Calculated properties

formula & system & theory & remark & reactive adsorption energy from the gas (negative if exothermic) [eV] \\
\hline
MeSO3H adsorbed on hydroxylated monoclinic ZrO2(-111), with 4.5 bridging OH per nm² & coverage 0.75 per nm², reacted: split into CH3SO3 (on Zr) and H (on O), 1 O-H bond opened & RPBE-D3//r2SCAN+rVV10 & not checked against measurements; other products may be lower & -2.29 \\
GaMe3 adsorbed on Si(100)-(2×1), with one H on each dimer atom & coverage 0.85 per nm², reacted: split into GaC2H6 (on Si) and CH3 (on Si), 1 Ga-C bond opened & HSE06-D3//r2SCAN+rVV10 & not checked against measurements; other products may be lower & -0.76 \\
AlMe3 adsorbed on fluorinated β-Ga2O3(010), with 2.9 terminal F and 8.7 bridging F per nm² & coverage 0.73 per nm², reacted: split into AlC2H6 (on F) and CH3 (on Ga), 1 Al-C bond opened & RPBE-D3//r2SCAN+rVV10 & not checked against measurements; counts from the monomer, though the vapour can be largely dimers; the surface is metastable, as it has a lower form; other products may be lower & -2.95 \\
H$_{2}$Se/(2×2)-O/Ru(0001) with a quarter monolayer of hcp-site O & coverage 0.99 per nm², reacted: split into SeH (on Ru) and H (on Ru), 1 Se-H bond opened & RPBE & not checked against measurements; other products may be lower & -1.16 \\
HfCp2Cl2 adsorbed on bare β-Mo2N(001) & coverage 0.69 per nm², reacted: split into HfC10H10Cl (on Mo) and Cl (on Mo), 1 Hf-Cl bond opened & vdW-DF2 & the same calculation in r2SCAN+rVV10 missed its lab check; the surface is metastable, as it has a lower form; other products may be lower & -1.24 \\
H$_{2}$S adsorbed at the bare (001) facet of anatase-phase TiO$_{2}$ & coverage 0.78 per nm², reacted: split into SH (on Ti) and H (on O), 1 S-H bond opened & r2SCAN+rVV10 & not checked against measurements; the real surface's reconstruction is left out; other products may be lower & -1.67 \\
SiHCl$_{3}$ on bare C54-phase TiSi$_{2}$(001) & coverage 0.64 per nm², reacted: split into SiHCl2 (on Si and Ti) and Cl (on Ti), 1 Si-Cl bond opened & rev-vdW-DF2 & not checked against measurements; the thin slab distorts; the surface is metastable, as it has a lower form; other products may be lower & -2.59 \\
Hf(NMe2)4 adsorbed on Ge(100)-(2×1), with one OH and one H on each dimer, and every OH on the same side of the row & coverage 0.78 per nm², reacted: HfC8H26N4O (with H2O from the surface, on Ge and O) & ωB97M-V//r2SCAN+rVV10 & not checked against measurements; other products may be lower & -2.95 \\
Sn(OtBu)4 adsorbed on bare Cu(111) & coverage 0.67 per nm², reacted: split into SnC12H27O3 (on Cu) and C4H9O (on Cu), 1 Sn-O bond opened & r2SCAN+rVV10 & this method missed its lab check; other products may be lower & -3.41 \\
InMe3 adsorbed on amorphous Al2O3 with 7.2 F per nm² & coverage 0.90 per nm², reacted: split into InC2H6 (on F) and CH3 (on Al), 1 In-C bond opened & HSE06-D3//r2SCAN+rVV10 & not checked against measurements; one small patch, and a learned potential made the glass; the surface is metastable, as it has a lower form; other products may be lower & -1.84 \\
H2O2 adsorbed on bare NiAl(110) & coverage 1.08 per nm², reacted: split into 2 × OH (on Al and Ni), 1 O-O bond opened & rev-vdW-DF2 & the same calculation in r2SCAN+rVV10 missed its lab check; other products may be lower & -5.02 \\
Sn(NMe2)4 adsorbed on α-cristobalite SiO2(101) with 4.9 Si-CH3 per nm² & coverage 0.61 per nm², reacted: split into SnC7H21N3 (with CH3 from the surface, unbound) and C2H6N (on Si), 1 Sn-N bond opened & r2SCAN+rVV10 & not checked against measurements; other products may be lower & -1.36 \\
F$_{2}$ adsorbate on TiN(111) capped with a saturated NH layer in place of the next N layer & coverage 1.08 per nm², reacted: split into 2 × F (on Ti), 1 F-F bond opened & rev-vdW-DF2 & not checked against measurements; an idealized termination & -6.62 \\
SiCl$_{2}$ adsorbed on a β-Si$_{3}$N$_{4}$(0001) surface terminated with 6.0 NH$_{2}$ nm⁻² and 6.0 NH nm⁻² & coverage 0.67 per nm², reacted: SiNH2Cl2 (with NH2 from the surface, on Si) & rev-vdW-DF2//r2SCAN+rVV10 & not checked against measurements; other products may be lower & -1.64 \\
In(CH3)3* on clean AlN(10-10) & coverage 1.08 per nm², reacted: split into InCH3 (on N) and 2 × CH3 (on Al), 2 In-C bonds opened & r2SCAN+rVV10 & not checked against measurements; other products may be lower & -3.02 \\
InEt3 adsorbed on bare wurtzite ZnO(10-10) & coverage 0.75 per nm², reacted: split into InC4H10 (on O) and C2H5 (on Zn), 1 In-C bond opened & RPBE-D3//r2SCAN+rVV10 & not checked against measurements; other products may be lower & -2.38 \\
Hf(NEtMe)4 adsorbed on amorphous HfO2 with 6.7 OH per nm² & coverage 0.42 per nm², reacted: HfC12H33N4 (with H from the surface, on O) & HSE06-D3//r2SCAN+rVV10 & not checked against measurements; one small patch, and a learned potential made the glass; other products may be lower & -2.54 \\
HCl adsorbed on Ir(111)-(2×2)-O with 0.25 ML O in fcc hollows & coverage 0.98 per nm², reacted: split into Cl (on Ir) and H (on Ir), 1 Cl-H bond opened & vdW-DF2 & not checked against measurements; other products may be lower & -0.89 \\
hydroxylated bixbyite Y$_{2}$O$_{3}$(111) (3.1 bridging OH per nm²) with adsorbed HBr & coverage 0.52 per nm², reacted: split into Br (on Y) and H (on O), 1 Br-H bond opened & ωB97M-V//r2SCAN+rVV10 & not checked against measurements; other products may be lower & -3.14 \\
Cl$_{2}$ on unpassivated NiSi(010) in Pnma notation (short axis = b) & coverage 0.89 per nm², reacted: split into 2 × Cl (on Si), 1 Cl-Cl bond opened & RPBE & not checked against measurements; the thin slab distorts; the surface is metastable, as it has a lower form & -4.24 \\
SiH$_{2}$Cl$_{2}$/GaN(10-10), clean surface & coverage 1.01 per nm², reacted: split into SiH2Cl (on Ga and N) and Cl (on Ga), 1 Si-Cl bond opened & RPBE-D3//r2SCAN+rVV10 & not checked against measurements; other products may be lower & -2.88 \\
O$_{3}$ adsorbed on the clean Pt(111) surface & coverage 0.94 per nm², reacted: split into O2 (on Pt) and O (on Pt), 1 O-O bond opened & vdW-DF2 & the same calculation in r2SCAN+rVV10 missed its lab check; other products may be lower & -3.45 \\
SiCl4 adsorbed on bare hexagonal La2O3(0001) & coverage 0.83 per nm², reacted: split into SiCl3 (on La and O) and Cl (on La), 1 Si-Cl bond opened & rev-vdW-DF2//r2SCAN+rVV10 & not checked against measurements; other products may be lower & -2.42 \\
H$_{2}$S on the unhydroxylated, clean rutile GeO$_{2}$(110) slab & coverage 0.93 per nm², reacted: split into SH (on Ge) and H (on O), 1 S-H bond opened & rev-vdW-DF2//r2SCAN+rVV10 & not checked against measurements; depends on the slab's thickness & -1.38 \\